DFT results

Crystal, Symmetry, Case, expt., Functional, Remark, Result
As3Ga2PSb2, Cm, -, -, PBEsol+D3(BJ), doubtful, density of states N(E) averaged over approximately E_F ± 0.2 eV 0.095 states/eV per atom
Hf3SiCN3, P4mm, -, -, DFT (r2SCAN), -, E_f -1.19 eV/atom
AlO6Sc3, R3, -, -, DFT (PBE), -, volume per atom 11.0 Å3/atom
HfZr2CN2, C2, +3.6% uniaxial strain along [010], -, DFT (PBE), -, maximum distance from N to its first-shell neighbors 2.403 angstrom; mean lateral strain ε_lat -0.790 %
L12 CdPt3, -, -, -, DFT (r2SCAN), -, B_0 211 GPa
CHf2N, P4/mmm, -2.4% isotropic strain within the (001) plane, -, PET-MAD-S 1.6 (machine-learned potential), -, lowest optical phonon frequency at Γ (imaginary shown as negative) 139.1 cm^-1
dhcp Ag, -, P63/mmc before relaxation, -, DFT (r2SCAN), doubtful: it includes the strain energy of another functional's geometry, energy relative to fcc -3.45 meV/atom
BiCuOTe, P4/nmm, +1% isotropic strain within the (001) plane, -, MS2, doubtful, density of states N(E) averaged over approximately E_F ± 0.2 eV 0.071 states/eV per atom
ScAlO3, R-3c, at 2.5 GPa, -, vdW-DF-cx, -, computed minimum vertical band gap 4.025 eV
TiCO4, Cmmm, on the lattice of TiSiO4, -, DFT (PBEsol), -, mean nearest-neighbour distance 1.794 angstrom; mean distance d_avg of the 6 nearest atoms from the C site 1.767 angstrom
CV, P-6m2, +2% isotropic strain within the (0001) plane, "unstrained CV (NaCl type, Fm-3m): band gap 0 eV (a metal, no gap)", WC, -, computed E_gap 0.00 eV
GaLuO3, P6_3/mmc, -, -, DFT-LDA, -, computed E_gap 2.31 eV
AlN2Ta, P-6, cell parameters taken from TaVN2, -, DFT (PBE), -, mean nearest-neighbour distance 2.018 angstrom; average first-shell bond length around the Al site 2.061 angstrom
MgP2Ru, R3m, under an applied pressure of 1 GPa, -, DFT (PBE), -, lattice parameter a 3.809 angstrom; c 19.65 angstrom; crystal density 3.780 g/cm3; mean nearest-neighbour distance 2.312 angstrom; shortest bond length from P to its first coordination sphere 2.237 angstrom; maximum distance from P to its first-shell neighbors 2.520 angstrom
Si5Sn, P3m1, cell parameters taken from GeSi5, -, DFT (PBEsol), -, density of states N(E) averaged over approximately E_F ± 0.2 eV 0.116 states/eV per atom; G_H 41.75 GPa; polycrystalline Young's modulus (Hill) 111.1 GPa; C11 164.6 GPa; C12 90.90 GPa; C13 69.40 GPa
Ge3SSe4Sn2, Cm, +1% isotropic strain within the (001) plane, -, DFT (PBEsol), -, "strain-induced change in total energy 1.462 meV/atom; average in-plane normal stress (+ tensile, − compressive) 1.020 GPa"